Computed values

At the r2SCAN shifted to the HSE06 gap level, CrO$_{24}$P$_6$Ti$_3$ (space group R3, #146) shows a computed blueshift of the absorption onset from the bandgap of 0.04 eV, a direct-transition absorption onset at α = 10 × 10⁴ cm⁻¹ of 1.60 eV, an α$_{dir}$(589 nm) of 32 per μm and a η$_{max}$ of an ideal 0.5 μm thick solar cell (direct transitions only) of 31.4 %.
According to r2SCAN+rVV10 shifted to the HSE06 gap, Br$_8$CuK$_3$Na$_3$ (space group C2/m, #12) has a computed blueshift of the absorption onset from the bandgap of 0.54 eV, a direct-transition absorption onset at α = 10 × 10⁴ cm⁻¹ of 2.89 eV, an α$_{dir}$(589 nm) of 0.52 per μm and a η$_{max}$ of an ideal 0.5 μm thick solar cell (direct transitions only) of 12.3 %.
At the r2SCAN shifted to the HSE06 gap+SOC level, BiCs$_2$Na (space group Cmcm, #63) shows a computed blueshift of the absorption onset from the bandgap of 0.19 eV, a direct-transition absorption onset at α = 10 × 10⁴ cm⁻¹ of 1.44 eV, an α$_{dir}$(589 nm) of 35 per μm and a η$_{max}$ of an ideal 0.5 μm thick solar cell (direct transitions only) of 7.2 %.
According to r2SCAN+rVV10 shifted to the HSE06 gap, Cs$_2$Ga$_6$Ge$_3$S$_{14}$ (space group P$\bar{3}$m1, #164) has a computed blueshift of the absorption onset from the bandgap of 1.09 eV, a direct-transition absorption onset at α = 10 × 10⁴ cm⁻¹ of 3.88 eV, an α$_{dir}$(589 nm) of 0.00 per μm and a η$_{max}$ of an ideal 0.5 μm thick solar cell (direct transitions only) of 1.4 %.
At the r2SCAN+rVV10 shifted to the HSE06 gap level, Rb4Au6S5 (space group P-62c) shows a computed blueshift of the absorption onset from the bandgap of 0.58 eV, a direct-transition absorption onset at α = 10 × 10⁴ cm⁻¹ of 3.54 eV, an α$_{dir}$(589 nm) of 0.00 per μm and a η$_{max}$ of an ideal 0.5 μm thick solar cell (direct transitions only) of 5.6 %.
According to r2SCAN+rVV10 shifted to the HSE06 gap, Ga$_2$I$_4$InK (space group P2/m, #10) has a computed blueshift of the absorption onset from the bandgap of 0.19 eV, a direct-transition absorption onset at α = 10 × 10⁴ cm⁻¹ of 2.87 eV, an α$_{dir}$(589 nm) of 1.1 per μm and a η$_{max}$ of an ideal 0.5 μm thick solar cell (direct transitions only) of 20.0 %.
At the r2SCAN+rVV10 shifted to the HSE06 gap level, Sb2OTe2 (space group C2/m) shows a computed blueshift of the absorption onset from the bandgap of 0.16 eV, a direct-transition absorption onset at α = 10 × 10⁴ cm⁻¹ of 1.79 eV, an α$_{dir}$(589 nm) of 31 per μm and a η$_{max}$ of an ideal 0.5 μm thick solar cell (direct transitions only) of 9.0 %.
At the r2SCAN shifted to the HSE06 gap level, GeOSe (space group P$\bar{4}$, #81) shows a computed blueshift of the absorption onset from the bandgap of 0.06 eV, a direct-transition absorption onset at α = 10 × 10⁴ cm⁻¹ of 3.45 eV, an α$_{dir}$(589 nm) of 0.00 per μm and a η$_{max}$ of an ideal 0.5 μm thick solar cell (direct transitions only) of 7.0 %.